DFT results

| crystal | case | theory | activation barrier relative to the adsorbed reactant [eV] |
|---|---|---|---|
| the reaction HCOOH* → HCO* + OH* on Ru(0001) precovered with 1.3 (Cp) per nm² | 1.59 nm² cell | RPBE//rev-vdW-DF2 | 0.51 |